{"compound": "InPd4Sr2As3", "space_group": "#21", "system": "Pt_Pd (site 1 of 3), substitution level 1/12", "method": "DFT (PBEsol)", "near-Fermi-level density of states (DOS, window half-width ≈ 0.4 eV) [states/eV per atom]": 0.528}
{"compound": "θ-aluminum(III) oxide", "space_group": "#12", "system": "H_O (site 2 of 3), substitution level 1/36", "method": "DFT (PBEsol)", "energy of substitution [eV]": 8.00}
{"compound": "Zn4CdMgS6", "space_group": "#156", "system": "neutral H_i, periodic cell with 36 atoms", "method": "vdW-DF2", "remark": "doubtful: the moment doesn't fit the electron count, so bands are partly filled on this k-mesh", "total magnetization of the cell [μB]": 0.875, "highest spin moment of any atom [μB]": 0.284}
{"compound": "NiRuMoW", "space_group": "#25", "system": "Ti_Mo, substitution level 1/8", "method": "r2SCAN meta-GGA", "near-Fermi-level density of states (DOS, window half-width ≈ 0.4 eV) [states/eV per atom]": 0.905}
{"compound": "CaWO4", "space_group": "I41/a", "system": "Fe substituting for W, 12.5% Fe", "method": "HSE06 hybrid DFT", "calculated largest energy gap near the Fermi level [eV]": 3.519, "calculated E_gap (HOMO-LUMO) [eV]": 3.519, "total magnetization of the cell [μB]": 2, "highest spin moment of any atom [μB]": 1.522}
{"compound": "Ga3Co4Ge", "space_group": "#123", "system": "Fe_Co (8-fold site), substitution level 1/16", "method": "SevenNet-l3i5 (machine-learned potential)", "energy of substitution [eV]": 0.30}
{"compound": "Zr3Hf2Se7Te3", "space_group": "#8", "system": "atomically thin sheet, 2L", "method": "HSE06+D3(BJ)", "VBM depth below vacuum [eV]": 5.26}
{"compound": "ZnRh2Ba", "space_group": "#160", "method": "DFT (PBEsol)", "min. optical phonon freq. at Γ (imag. as negative) [1/cm]": 47.45}